At the r2SCAN level, Ba₂N₂H (No. 15) shows a cell volume per atom of 21 Å³/atom. According to rVV10, Nb₃MoS₅Se₃ (No. 156) has a lowest optical phonon frequency at Γ (imaginary shown as negative) of 12.50 cm-1. According to PBEsol, Hf3TiO8 (P-43m) has a calculated min. direct gap of 3.467 eV. At the r2SCAN level, InTaO₄ (No. 14) shows a largest normal-mode wavenumber at the simulation cell's Brillouin-zone center of 852.0 cm-1. At the LDA level, TaHfWMo (No. 99) shows a cell volume per atom of 17 Å³/atom. Experimentally, Pd4S (P-421c) has a formation enthalpy of -67 kJ/mol (298 K). At the HSE06 level, Pd4S (P-421c) shows a formation energy from the elements of -0.3 eV per atom. According to HSE06, PbHg₂S₃ (No. 9) (remark: doubtful: it relaxed to a cell whose proportions differ from the given one's by over 8%) has a calculated min. direct gap of 2.162 eV and a m_h* (harmonic average over directions) of 1.158 m_0. According to PBEsol, ZnWO₄ (No. 13) (uniaxial ε_[001] = +2.4%, ε_⊥ = 0) has a strain energy per atom of 5.405 meV atom⁻¹ and a stress along the uniaxial loading direction (positive for tension) of 6.468 GPa. According to r2SCAN, MnO (P63mc) (remark: not the ground state) has a total magnetic moment per atom of 2.5 Bohr magnetons per atom. According to optB88-vdW, Ca₂NiPtN (No. 123) has a formation energy from the elements of -0.9 eV per atom. At the HSE06 level, Ga₂NAs (No. 156) (+1% equibiaxial strain in (0001)) shows a calculated energy gap of 0.0 eV. According to r2SCAN+D3(BJ), Ta₂NbPtS₈ (No. 25) has a lowest optical phonon frequency at Γ (imaginary shown as negative) of 14.19 cm-1. According to r2SCAN, Lu4S (R-3m) (on the lattice of Sc4S) has a lowest optical phonon frequency at Γ (imaginary shown as negative) of 36.47 cm-1. At the HSE06 level, ZrIr2Li (P4/mmm) (on the lattice of ZrIr2Zn) (remark: doubtful) shows a ⟨v_F⟩ of 5.288 10⁵ m/s. According to LDA, K₂PtO₂ (No. 36) (remark: doubtful: it includes the strain energy of another functional's geometry) has a formation energy from the elements of -1.3 eV per atom. At the PBEsol level, K₂Li₂Cd₂Se₃S (No. 5) shows a polycrystalline shear wave velocity of 1.524 km s⁻¹ and an elastic Debye temperature θ_D of 175.4 K. According to HISS+SOC, ZrV₃C₄ (No. 221) has a density of states within about 0.2 eV of the Fermi energy of 0.333 states/eV per atom. At the r2SCAN level, SrCu₂O₃ (No. 65) shows a cell volume per atom of 13 Å³/atom. According to PET-MAD-S 1.6 (machine-learned potential), Sc₂AlN₃ (No. 12) ([010], [100] shear strain component = +1.5%) has a lowest optical phonon frequency at Γ (imaginary shown as negative) of 98.09 cm-1. According to r2SCAN+D3(BJ), PbSi₅C₆ (No. 115) has a cell volume per atom of 11 Å³/atom. According to HSEsol, La₂AuZnSi₂ (No. 187) has a calculated energy gap of 0.0 eV. At the WC level, Y₄NO₃ (No. 221) shows a density of states within about 0.2 eV of the Fermi energy of 0.286 states/eV per atom. According to PBEsol, SrMg2La (P4/mmm) has a lowest optical phonon frequency at Γ (imaginary shown as negative) of 79.80 cm-1, a basal-plane ρ_e-ph at 300 K of 44.94 micro-ohm cm, a phonon-induced electrical resistivity in the c direction at 300 K of 87.47 micro-ohm cm, an electron-phonon coupling constant λ of 0.423 and a 300 K electron mean free path of 4.352 nm. According to GFN1-xTB (tight binding), InB₃As₄ (No. 160) (P = 10 GPa) has a density of states within about 0.2 eV of the Fermi energy of 0.211 states/eV per atom.